Computed values

Crystal; Space group; Case; Theory; Result
BePbS2; R-3m; P = 1.5 GPa; r2SCAN+rVV10; density of states within about 0.2 eV of the Fermi energy 0.060 states/eV per atom
Nb2VAu2; I4/mmm; -; DFT-PBEsol; "density of states within about 0.2 eV of the Fermi energy 0.749 states/eV per atom; Voigt–Reuss–Hill shear modulus 48.51 GPa; Young's modulus (Voigt–Reuss–Hill average) 134.6 GPa; C11 254.0 GPa; C12 171.3 GPa; C13 169.2 GPa"
Cs2PtSb2; Cmcm; -; MACE-MPA-0 (machine-learned potential); average volume per atom 41.1 Å3/atom
SnLa2I2; R-3m; -; PET-OMat-S+D3(BJ) (machine-learned potential); average volume per atom 38.8 Å3/atom